Within TM, Pb4SSe3 (Cmmm) is found to have a calculated smallest direct gap of 0.317 eV. InGa5B2P8 (R3m) (uniaxial [0001] strain of -1.6%) was studied in PET-OMAD-S (machine-learned potential), where its strain energy equals 2.534 meV/atom and its uniaxial tensile stress (negative in compression) equals -2.761 GPa. Within r2SCAN, HfNi3 (Pmmn) is found to have a crystal density of 11.59 g/cm^3, a mean nearest-neighbor separation of 2.510 Å, a lattice parameter a of 4.138 Å, a lattice parameter b of 5.201 Å, a c of 4.721 Å and a mean Hf-site bond distance (CN = 12) of 2.656 Å. Within AM05, KPtF3 (Pm-3m) is found to have an electronic density of states near the Fermi level (within about 0.2 eV) of 0.257 states/eV per atom.